Computed values

4H-SiC (P63mc), B on Si's site next to a vacancy of Si, on the hexagonal site of Si and the hexagonal site of Si, net spin 2 μB at charge -1 and 3 μB at charge -2, in a metastable form at charge -1; HSE06 + one-dimensional multiphonon theory (remark: may be a broken-symmetry spin state; the spin is unsure; the pair isn't bound at some charges; other routes probably dominate; such values missed their lab check badly, and real capture can be far faster); direct multiphonon capture cross-section at 300 K (hole capture at charge -2): 1.7e-23 cm²; direct multiphonon capture cross-section at 150 K (hole capture at charge -2): 1.6e-23 cm²; direct multiphonon capture cross-section at 450 K (hole capture at charge -2): 3.6e-23 cm²; direct multiphonon capture coefficient at 300 K (hole capture at charge -2): 1.5e-16 cm³/s; activation energy of the capture cross-section near 300 K (hole capture at charge -2): 0.03 eV